First-principles data

theta-aluminium oxide (space group No. 12), hydrogen interstitial next to the hydrogen interstitial (H(i)–H(i)), lowest-energy structure taken separately for each charge
functional: hybrid DFT (HSE06)
remark: the pair may not be bound; not checked against measurements
change in formation energy at a hydrostatic volume change of -1.5% (charge -2, Fermi level at the valence band top): 208 meV
change in formation energy at a hydrostatic volume change of +1.5% (charge -2, Fermi level at the valence band top): -201 meV
change in formation energy at -2% biaxial strain in the (001) plane (charge -2, Fermi level at the valence band top): 244 meV
change in formation energy at +2% biaxial strain in the (001) plane (charge -2, Fermi level at the valence band top): -191 meV
change in formation energy at -1% strain under uniaxial stress along [100] (charge -2, Fermi level at the valence band top): 72 meV
change in formation energy at +1% strain under uniaxial stress along [100] (charge -2, Fermi level at the valence band top): -63 meV

the reaction H2O* + Cl* → HCl* + OH* on Si-terminated PtSi(011) (axes b < a < c)
functional: optB88-vdW//rev-vdW-DF2
remark: not checked against measurements
reaction energy (each species adsorbed separately): 0.28 eV

plasma-free, thermal ALD of NiSi2 on its own Si-terminated (111) face, dosing nickelocene before SiH2I2, doses: 10 Pa for 2 s then 100 Pa for 10 s, with 5 s purges
functional: a mean-field microkinetic model on optB88-vdW//rev-vdW-DF2 (worse than guessing on published processes)
remark: this model missed its lab check; growth from the precursor alone may be false; the model has no sink for the precursor's carbon, so any that stays limits growth; some by-products' volatility is assumed; self-limited growth, off the film's composition, with solid C favoured
net Ni growth per cycle (300 °C): 0.58 atoms/nm²
net Si growth per cycle (300 °C): 0.54 atoms/nm²

polar orthorhombic (Pca21) HfO2 with La on 12.5% of the cation sites and F on 6.25% of the anion sites, fully relaxed Hf28La4O60F4 supercell, one special quasi-random structure
functional: r2SCAN+rVV10
remark: not checked against measurements
lattice constant a: 5.302 Å
lattice constant b: 5.097 Å
lattice constant c: 5.155 Å